CHfNTi (Pmm2) was studied in r²SCAN, where its density of electronic states g(E) within roughly 0.2 eV on either side of the Fermi level equals 0.569 states/eV per atom, its Fermi velocity averaged over the Fermi surface equals 2.892 10⁵ m/s, its ħω_p (directional average) equals 3.553 eV and its direction-averaged ρλ equals 13.83 10⁻¹⁶ Ω m².